First-principles data

## τ-MnAl [P4/mmm]
DFT-HSE06 results
remark: doubtful
c<sub>44</sub>: 88.99 GPa
ν<sub>H</sub>: 0.150
polycrystalline longitudinal elastic wave velocity v<sub>l</sub>: 5.930 km/s
v<sub>t</sub> (polycrystal): 3.805 km/s
Debye temperature Θ<sub>D</sub> from the average sound velocity: 502.0 K